Computed values

DFT-r2SCAN run on NbVNi6 in Pmm2 finished: bare conduction-electron plasma energy E_p = 3.12 eV, smallest principal Drude plasma energy ħω_p = 2.55 eV, lowest plasmon excitation energy = 10.08 eV, α_s (opaque sample) = 37 %, T_vis of a 10 nm film = 10 %, width of the photon-energy range with hyperbolic dispersion = 0.00 eV